A complex of aluminum replacing hafnium and nitrogen replacing oxygen (Al_{Hf}–N_{O}) in ferroelectric orthorhombic HfO2 (charge +1, at a 3-fold site of O, C1 symmetry, local vibrational mode: the only one, mainly a stretch of O-N) was studied in r2SCAN meta-GGA (remark: its lab check passed, but had no case like this), where its ν_harm(¹⁵N) − ν_harm(¹⁴N) for isotopic substitution of the defect N equals -14.9 cm-1 and its ¹⁶O → ¹⁸O isotope shift of the harmonic frequency for an O atom 1.43 Å from the defect N atom equals -25.7 cm-1.